Computed values

Crystal  Functional  Direct absorption onset at α = 10 μm⁻¹ [eV]  α_direct at λ = 589 nm [per μm]  Theoretical maximum power conversion efficiency of a 0.5 μm thick solar cell from direct absorption [%]
double perovskite Na2LiAlH6  r²SCAN shifted to the HSE06 gap  6.20  0.00  0.0